| formula | system | theory | specific surface energy [J/m²] |
|---|---|---|---|
| alpha-WB (110) | 6.7 Å film | PBE | 2.3 |
| scheelite-type AgReO4 (001) | 5.7 Å film | PBEsol | 0.2 |